At the PBE+SOC level, AlSb shows a calculated smallest direct gap of 1.048 eV. When it is measured, the smallest direct gap is 2.39 eV (zincblende, 0 K).
According to GGA-PBEsol, LaFeO3 (Pnma) (+1.5% biaxial strain in the (010) plane) has a density of states within about 0.4 eV of the Fermi level of 0.544 states/eV per atom, a spin polarisation near the Fermi level of -60.38 %, a largest spin moment on one atom of 2.604 μB and a mean in-plane stress, positive in tension of 4.454 GPa. When unstrained LaFeO3 (Pnma) is measured, the ordered moment is 4.6 μB (for Fe).
At the GGA-PBEsol level, MoNb7N8 (P2/m) shows a density of 8.551 g/cm³, a mean distance to the nearest neighbour of 2.159 Å, a lattice constant a of 5.361 Å, a lattice constant b of 3.071 Å, a lattice constant c of 10.28 Å and a β of the conventional cell of 100.0 °.
At the GGA-PBE level, ordered Cd0.6Zn0.4S (R3m, No. 160) (+2% uniaxial deformation along [11-20], cell otherwise fixed) shows a mean distance to the nearest neighbour of 2.461 Å, a shortest distance from Zn to its first shell of neighbours of 2.357 Å and a longest distance from Zn to its first shell of neighbours of 2.469 Å.
At the r²SCAN level, Ta2La3N3O4 (I-4m2, No. 119) (-1.5% axial strain in the [110] direction) shows a density of states within about 0.4 eV of the Fermi level of 0.254 states/eV per atom, an energy relative to the unstrained cell of 2.042 meV/atom and a uniaxial stress, positive in tension of -3.066 GPa.
According to revPBE, Sc2MgC2 (P-3m1, No. 164) has a formation energy of -0.2 eV/atom.
According to LDA, an atomically thin sheet of GaTe has an electron affinity of 3.8 eV.
According to GGA-PBE, Hg2BeSeTe2 (I-4m2) has a volume of 30 Å³/atom.